{"formula": "clean Co(0001)", "case": "Zr atom (bonded to 4 Cl, and to 3 Co of the surface) of intact adsorbed ZrCl4, at a coverage of 1.19/nm²", "xc": "r2SCAN+rVV10", "shortest bond length Zr-Cl [Å]": 2.49, "longest bond length Zr-Cl [Å]": 2.61, "shortest bond length Zr-Co (to the surface) [Å]": 2.28, "longest bond length Zr-Co (to the surface) [Å]": 3.14, "height above the adsorbate-free surface's top heavy atom [Å]": 2.1}